First-principles data

monoclinic Ga₂O₃, Be-Sn pair (Be_Ga–Sn_Ga), charge +1, spin 1/2, on the Ga site with 4 O at a mean 1.84 Å and the Ga site with 6 O at a mean 2.00 Å, about Cs symmetry, nucleus: Ga with 6 O at 1.94 to 2.09 Å, 4.18 Å from the atom with the most spin, mean of 2 alike by r2SCAN on HSE06 geometries (remark: the isotropic part lacks core polarization; in a test radical the isotropic part was over 25% off the all-electron value) => isotropic ⁶⁹Ga hyperfine coupling a -6.16 MHz, axial ⁶⁹Ga hyperfine coupling b (A∥ = a + 2b) 0.20 MHz